DFT results

formula  system  functional  remark  result
beta-gallium oxide  potassium-for-gallium substitution (K_Ga), charge +2, spin 2, on the Ga site with 4 O at a mean 1.84 Å, about C1 symmetry, nucleus: Ga with 6 O at 1.87 to 2.10 Å, 5.03 Å from the atom with the most spin  DD-PBE0 on HSE06 geometries  a lower, rearranged state exists; the ground state is unsure; the isotropic part lacks core polarization  isotropic hyperfine parameter a(⁶⁹Ga) -24.6 MHz; ⁶⁹Ga anisotropic hyperfine parameter b (A∥ = a + 2b) -0.50 MHz
SiCl/Si-terminated Mo₃Si(110) with an Cl precoverage of 4.4 nm⁻²  1.35 nm² cell  rev-vdW-DF2  this method missed its lab check on clean surfaces  reaction energy to form it from the gases SiH₄, HCl and H₂ -1.69 eV; adsorption energy penalty vs. the clean surface (positive = weaker binding) -0.18 eV